DFT results

formula	symmetry	case	theory	ε_⊥ (normal to the (001) plane) [%]
CdHg3Br8	P-42m	+1% biaxial strain in the (001) plane	PBE+D3(BJ)	-1.639